DFT results

With r2SCAN+D3(BJ), we obtain for HgPbBr2I2 (space group C2/m) a formation energy from the elements of -0.87 eV/atom.